Computed values

r²SCAN run on Si (Fd3̄m, #227), ordered alloy with boron at a site fraction x = 1/8 on the silicon sublattice, cell formula Si₇B, SG P4̄3m, charge 0, shear plane (111), shear direction [112̄], other σ_ij = 0 (remark: on a k-mesh that may miss the band edges) finished: calculated band gap (from the highest filled to the lowest empty level, so zero if the guest adds carriers, at 36.8% shear strain) = 0.00 eV, calculated band gap (from the highest filled to the lowest empty level, so zero if the guest adds carriers, at 38.5% shear strain) = 0.00 eV